Calculated properties

| Crystal | Symmetry | Case | Theory | Result |
|---|---|---|---|---|
| WCuAl | P3112 | - | r2SCAN+SOC | density of states within about 0.2 eV of the Fermi level 0.548 states/eV per atom |
| La5PtZn4 | P4/mmm | (110) surface, 5.2 Å film | r2SCAN+SOC | density of states within about 0.2 eV of the Fermi level 1.159 states/eV per atom |
| HfNi2B2 | I4/mmm | (100) surface, 5.1 Å film | r²SCAN | density of states within about 0.2 eV of the Fermi level 0.815 states/eV per atom |
| Sc6Zr2Ag | P-62m | - | HSE | density of states within about 0.2 eV of the Fermi level 0.944 states/eV per atom |
| WMo2Co2 | I4mm | (110) surface, 8.8 Å film | mBEEF | density of states within about 0.2 eV of the Fermi level 0.742 states/eV per atom; spin polarisation near the Fermi level -14.70 %; largest spin moment on one atom 1.142 μB |
| La6AlSb2 | - | slab cut parallel to the (10-10) plane, about 7 Å thick (on the ordered crystal's own axes) | HSE | density of states within about 0.2 eV of the Fermi level 1.272 states/eV per atom |
| rock-salt plutonium antimonide | - | (001) surface, 9.2 Å film | mTASK | density of states within about 0.2 eV of the Fermi level 0.983 states/eV per atom; spin polarisation near the Fermi level 87.97 %; largest spin moment on one atom 5.206 μB |
| ordered Hf0.5Ti0.5Ni | - | slab cut parallel to the (11-20) plane, about 8 Å thick (on the ordered crystal's own axes) | optPBE-vdW | density of states within about 0.2 eV of the Fermi level 1.004 states/eV per atom |